DFT-LDA gives the (10-10) surface of Re3Co in P63/mmc (13.8 Å film) a theoretical band gap of 0.00 eV. DFT (PBEsol) predicts that Ga substituting for Pb in tetragonal lead(II) titanate (Ga doping level: 12.5%) has a lattice constant a of 3.841 Å, a lattice constant c of 4.335 Å, a mean distance from the doped site to its 8 nearest neighbours of 2.542 Å and a change in volume per atom of 1.702 %. B3LYP+D3(BJ) gives the delafossite copper(I) gallium oxide(11-20) surface in R-3m (thickness t = 4.5 Å) an ionization potential of 5.62 eV. DFT (PBE) predicts that the hexagonal CoCu(11-20) surface in P-6m2 (thickness t = 7.4 Å) has a work function of 3.86 eV. LDA+U predicts that the 3R-copper indium oxide(11-20) surface (thickness t = 8.4 Å) has an ionization potential of 5.19 eV. DFT (PBEsol) gives B12P6As3BiSb2 in Pm an energy of mixing from B4P2AsSb and B4P2AsBi in the Pmm2 structure of 0.611 meV/atom. DFT (PBEsol) gives the rhombohedral ordered CdS0.5Se0.5(11-20) surface in R3m (thickness t = 4.2 Å) a surface energy of 0.31 J/m². MEAM (force field) gives tetragonal Co2Fe3Mn3 in P-4m2 a shear modulus (Hill average) of 61.72 GPa, a Young's modulus (Hill average) of 165.2 GPa, an elastic constant C11 of 285.2 GPa, an elastic constant C12 of 70.10 GPa, an elastic constant C13 of 155.1 GPa and an elastic constant C33 of 199.2 GPa.